Simulation summary

Within RPBE//rev-vdW-DF2, Ir(C2H4)2Cp adsorbed on Ir(111) precovered with 5.6 NH per nm² (1.61 nm² surface supercell) (remark: the same calculation in rev-vdW-DF2 missed its lab check on clean surfaces; the search may have missed a lower arrangement of the layer; it binds differently on the clean surface) is found to have a change in adsorption energy from the clean surface (positive if weaker) of -0.20 eV.

An interstitial N atom in ordered Hf$_{0.5}$Zr$_{0.5}$O$_2$ (Pc) (spin magnetic moments of 1 and 0 μB in charge states 0 and -1, respectively) was studied in HSE06, where its mass-weighted displacement ΔQ between the charge states (0/-1) equals 5.37 amu^½ Å and its largest displacement of an atom between the charge states (0/-1) equals 0.68 Å.

the gas-phase ligand exchange Ru(acac)3 + BH3 → RuH(acac)2 + BH2OC(CH3)(CHC(CH3)(O)) (acac: acetylacetonate) was studied in PW6B95-D3(BJ)//ωB97X-D3(BJ) (remark: not checked against measurements), where its reaction enthalpy at 298 K equals -87.0 kJ/mol.

An O atom (bonded to 3 Ga; 4.00 Å from the defect) (the lower in shift of 2 such) at interstitial H (charge -1; as a hydroxyl; nearest metals Ga at 2.4 Å, Ga at 2.6 Å, Ga at 3.0 Å, Ga at 3.4 Å and Ga at 3.4 Å) in amorphous Ga2O3 was studied in r2SCAN (remark: not checked against measurements; a learned potential made the glass; metals trap two of the electrons; includes a lasting rearrangement of the glass; without the cell's charged background, about 0.2 eV higher per unit of positive charge; with the core hole its sign may differ), where its initial-state O 1s binding-energy shift (relative to its element's mean in the defect-free film) equals -0.14 eV and its initial-state O 1s binding-energy shift (relative to the same atom without the defect) equals -0.67 eV.

the aqueous cleavage of the Si-N bond of Si(CH3)2(NH2)-NHSiH3 (a cluster model of SiCN) by two HF (3 further explicit waters, etchant at 1 mol/L, its parts already together, associative path) was studied in ωB97M-V/SMD//B3LYP-D4 (remark: this method missed its lab check), where its electronic energy of the reactant complex relative to the separated reactants equals -89.3 kJ/mol, its electronic energy of the first transition state relative to the separated reactants (Si-F forms and H transfer) equals -60.7 kJ/mol, its electronic energy of the first intermediate relative to the separated reactants (adduct) equals -111.3 kJ/mol, its electronic energy of the second transition state relative to the separated reactants (2 H transfers) equals -80.6 kJ/mol, its electronic energy of the second intermediate relative to the separated reactants (adduct) equals -115.7 kJ/mol and its electronic energy of the third transition state relative to the separated reactants (Si-N breaks) equals -91.6 kJ/mol.

An O atom (of a hydroxyl; neighbours Zn at 2.01 Å (which has 4 O), Zn at 2.13 Å (4 O), In at 2.28 Å (5 O); H at 1.031 Å; 1.03 Å from the defect) at interstitial H (charge -1; as a hydroxyl; nearest metals Zn at 2.3 Å, In at 2.5 Å, Zn at 2.5 Å, In at 2.7 Å and In at 3.0 Å) in amorphous indium gallium zinc oxide with an atomic ratio of In:Ga:Zn = 3:1:1 was studied in r²SCAN ΔSCF (remark: a learned potential made the glass; metals trap two of the electrons, and in HSE06 such forms are almost never as stable as charge +1; without the cell's charged background, about 0.2 eV higher per unit of positive charge), where its core-level O 1s binding-energy shift (relative to its element's mean in the defect-free film) equals 0.60 eV.

Within PBE0-D3(BJ)/SMD//B3LYP-D4, the aqueous cleavage of the Si-O bond of Si(OH)3-OC(O)CH3 (a cluster model of deposited SiO2) by water (3 additional explicit water molecules, pure water, associative mechanism) (remark: this method missed its lab check) is found to have a Gibbs energy of the reactant complex relative to the separated reactants (25 °C) of 3.3 kJ/mol, a Gibbs energy of the first transition state relative to the separated reactants (Si-O forms, 25 °C) of 37.8 kJ/mol, a Gibbs energy of the intermediate relative to the separated reactants (adduct, 25 °C) of 24.8 kJ/mol and a Gibbs energy of the product complex relative to the separated reactants (25 °C) of -14.8 kJ/mol.

the reaction 5 MoH2Cp2(g) + 3 SiH4(g) → Mo5Si3(s) + 10 CpH(g) + 6 H2(g) was studied in RPBE//rev-vdW-DF2 (remark: this method missed its lab check, putting depositions too far uphill), where its electronic reaction energy equals -3.67 eV, its reaction free energy with each gas at 1 bar (200 °C) equals -9.20 eV, its reaction free energy with each gas at 1 bar (300 °C) equals -10.39 eV and its reaction free energy with each gas at 1 bar (400 °C) equals -11.56 eV.

Within r2SCAN, an O atom (bonded to 1 In and 3 Zn at 1.97 to 2.14 Å) in amorphous indium gallium zinc oxide with an atomic ratio of In:Ga:Zn = 2:1:2 (undefected host, quenched structure no. 6) (remark: such values missed their lab check; a learned potential made the glass; the sign means little, as η is near 1) is found to have a quadrupole coupling C_Q of ¹⁷O of 1.73 MHz and a field-gradient asymmetry η of 0.91.

A defect pair of an interstitial H atom and As at a substitutional site in carbon (C) (Fd$\bar{3}$m) (spin-polarized, total moment 1 μB at charge state +1 and 0 μB at charge state 0, not the lowest-energy structure but a metastable one at charge state +1) was studied in HSE06 (remark: the pair isn't bound at some charges), where its mass-weighted displacement ΔQ between the charge states (+1/0) equals 0.98 amu^½ Å and its largest displacement of an atom between the charge states (+1/0) equals 0.10 Å.

Within rev-vdW-DF2, the band of the antisymmetric stretch of H bonded to Mo and Si (mixed with the symmetric stretch of H bonded to Mo and Si; one mode per cell) at the reacting site before the step SiH2* → SiH* + H* (earlier: SiH4 dissociates at its bond to H, then the fragment gives H to the face) on bare molybdenum (110) substrate (1.1 nm² supercell) (remark: not checked against measurements) is found to have an infrared intensity (per cell, field normal to the surface) of 0.9 km/mol.

Li substituted at the W position in non-crystalline W$_{36}$Si$_{14}$N$_{50}$ (avg. over sites) was studied in RPBE on r²SCAN geometries (remark: not checked against measurements; a learned potential made the glass; the glass settled further at some sites), where its substitution energy (against bulk Li and bulk W) equals -1.21 eV.